Computed values

We ran r²SCAN on TiW [Cmmm, #65] and found that its volume is 16 Å³ per atom. We ran GW (G₀W₀@r2SCAN) on InAl$_2$N$_3$ [Cmc2$_1$, #36] (start: r²SCAN) and found that its theoretical band gap is 4.0 eV.